Computed values

According to PBEsol, a neutral yttrium-on-tin antisite defect in YAlSn2 (P4/mmm, #123) (supercell size: 32 atoms, reference: pure elements) has a formation energy of -0.12 eV.
According to r²SCAN+SOC, the (10-10) surface of La3RhAl3Sn2 (P-62m) (19.3 Å film) (remark: doubtful: it includes the strain energy of another functional's geometry) has a surface energy of 0.85 J/m2.
According to r²SCAN+rVV10, a neutral nickel-on-antimony antisite defect (5-fold site) in Ni3Sn2Sb2 (P1, #1) (35-atom supercell) has a density of states within about 0.4 eV of the Fermi level of 0.454 states/eV per atom.
At the PET-OMat-S (machine-learned potential) level, NbVCo2 (P4/mmm, #123) shows a lowest optical phonon at the zone centre (negative if imaginary) of 129.8 cm⁻¹.
According to PBEsol, Pd5Se(100) surface (C2/m, #12) (11.5-Å-thick slab) has a surface energy of 1.34 J/m2.
At the HSE12 level, TlO3Br (R3m) shows a calculated band gap of 5.16 eV.
At the LDA level, rubidium silver bismuth chloride (I4/m, #87) shows a calculated smallest direct gap of 2.823 eV.
According to r2SCAN, arsenic substituting for germanium (4-fold site) in La2Au4GaGe3 (C222, #21) (on 1 of 9 sublattice sites) has a lattice constant a of 6.290 Å, a lattice constant b of 6.307 Å, a lattice constant c of 10.60 Å, a mean distance from the doped site to its 4 nearest neighbours of 2.660 Å and a change in volume per atom of 0.335 %.